Crystal; Case; Method; Remark; Result; measured
cubic ZnS; Cr_Zn, net spin 4 μB at charge 0 and 5 μB at charge -1; HSE06; -; "(0/-1) charge transition level above the VBM 2.69 eV; (0/-1) charge transition level below the CBM 0.69 eV"; ZnS (phase not stated): defect level above the valence band 2.78 eV (for Cr, single acceptor (0/-), optical value)
tetragonal (P42/nmc) HfO2 with Y on 6.25% of the cation sites and V on 6.25% of the cation sites; stress-free, one quasi-random Hf28Y2V2O64 cell; r2SCAN+rVV10; the tetragonal cell is distorted, and is tetragonal only on average; "effective number of nearest neighbors of O 3.0; mean interatomic distance from O to its bonded neighbors 2.086 angstrom"; -